1. GaIn2Na3O6 (P-31m), [0001] axis strained uniaxially by -2%: LDA computed smallest direct gap 2.320 eV
2. Ga2PBi (I-42d): r2SCAN+SOC (remark: doubtful: the gap is so narrow that the bands may be crossed or inverted) computed smallest direct gap 0.064 eV